ZnBi2 (P-3m1), +1.8% shear strain between [1-100] and [0001] by DFT (PBEsol) (remark: doubtful) => E_strain 0.486 meV per atom
Nb₃TaVN₅ (Cm, #8), -2% (001) biaxial strain by DFT (PBEsol) => E_strain 19.65 meV per atom, average in-plane stress (σxx + σyy)/2 (tensile > 0) -15.64 GPa
Hf₄ZrN₄ (I4/m, #87), -1.5% (001) biaxial strain by HSE06 hybrid DFT => E_strain 7.635 meV per atom, average in-plane stress (σxx + σyy)/2 (tensile > 0) -5.316 GPa
Ti2Cu3 (I4/mmm), +0.75% shear strain between [001] and [100] by PET-OMat-S (machine-learned potential) => E_strain 0.183 meV per atom, τ_shear 0.558 GPa
D019 MoCo3 (P63/mmc), +1% biaxial strain in the (0001) plane, other dimensions held by PET-OMat-S (machine-learned potential) => E_strain 3.744 meV per atom, average in-plane stress (σxx + σyy)/2 (tensile > 0) 5.190 GPa
stannite copper zinc germanium selenide, -1% (100) biaxial strain by OFR2 => E_strain 1.324 meV per atom, average in-plane stress (σxx + σyy)/2 (tensile > 0) -0.806 GPa
ordered Cd₀.₆Hg₀.₄S₀.₆Te₀.₄ (I4̄m2, #119), ε_[001] = -1.2%, uniaxial by DFT (PBEsol) => E_strain 0.328 meV per atom, tension-positive uniaxial stress -0.273 GPa
Pt2In (P63/mmc), +2% biaxial strain in the (0001) plane, other dimensions held by MACE-MPA-0 (machine-learned potential) => E_strain 16.76 meV per atom, average in-plane stress (σxx + σyy)/2 (tensile > 0) 7.234 GPa
orthorhombic strontium zirconate (Pnma, #62), (100) biaxial strain, ε∥ = +3%, ε⊥ = 0 by r2SCAN meta-GGA => E_strain 27.52 meV per atom, average in-plane stress (σxx + σyy)/2 (tensile > 0) 9.879 GPa
Xe (P63/mmc), -1.2% biaxial strain in the (0001) plane by DFT-LDA => E_strain 1.142 meV per atom, average in-plane stress (σxx + σyy)/2 (tensile > 0) -0.204 GPa
Ba₂Cu₂AsSbF₂ (P4mm, #99), -1.2% (001) biaxial strain by r2SCAN meta-GGA (remark: doubtful) => E_strain 1.602 meV per atom
ordered Sc₂Si₀.₅Ge₀.₅O₅ (I4̄m2, #119), +1.5% shear deformation between [110] and [001] by r2SCAN meta-GGA => E_strain 0.788 meV per atom, τ_shear 1.319 GPa
SrCF (C2/m, #12), -4.5% (001) biaxial strain by WC => E_strain 25.33 meV per atom, average in-plane stress (σxx + σyy)/2 (tensile > 0) -5.531 GPa
CdSc₂Zr (P4/mmm, #123), +2.25% (001) biaxial strain by DFT (PBEsol) (remark: doubtful) => E_strain 4.536 meV per atom
MnCoNi₂ (Pmmm, #47), -0.75% (001) biaxial strain by MEAM (force field) => E_strain 1.289 meV per atom, average in-plane stress (σxx + σyy)/2 (tensile > 0) -2.442 GPa
B1 yttrium nitride, uniaxial [001] strain of +2%, laterally clamped by DFT (PBEsol) => E_strain 5.686 meV per atom, tension-positive uniaxial stress 6.171 GPa
ordered Hg₀.₄Cd₀.₆Te (R3m, #160), (112̄0) biaxial strain, ε∥ = +2%, ε⊥ = 0 by BLYP+D3(BJ) => E_strain 7.239 meV per atom, average in-plane stress (σxx + σyy)/2 (tensile > 0) 1.637 GPa
Hf2NbSe3Te3 (P3m1), +2% biaxial strain in the (0001) plane by rev-vdW-DF2 (remark: doubtful) => E_strain 7.460 meV per atom
Hf₃FeRh₂ (P4/mmm, #123), (001) biaxial strain, ε∥ = +2.4%, ε⊥ = 0 by DFT (PBEsol) (remark: doubtful) => E_strain 19.28 meV per atom
W₄Mo₃ (R3̄m, #166), +2.4% (0001) biaxial strain by PET-MAD-S 1.6 (machine-learned potential) => E_strain 21.41 meV per atom, average in-plane stress (σxx + σyy)/2 (tensile > 0) 8.961 GPa
titanium trisulfide (P2₁/m, #11), +5.4% shear deformation between [100] and [010] by rev-vdW-DF2 => E_strain 5.265 meV per atom, τ_shear 1.747 GPa
Ge₃O₄ (Pbam, #55), +3.38% shear deformation between [100] and [010] by r2SCAN meta-GGA => E_strain 2.640 meV per atom, τ_shear 1.867 GPa
MoRh₈ (I4/mmm, #139), -2% (001) biaxial strain by GFN1-xTB (tight binding) => E_strain 10.11 meV per atom, average in-plane stress (σxx + σyy)/2 (tensile > 0) -5.635 GPa
palmierite-type strontium orthovanadate, -1% (101̄0) biaxial strain by DFT (PBEsol) => E_strain 1.747 meV per atom, average in-plane stress (σxx + σyy)/2 (tensile > 0) -1.869 GPa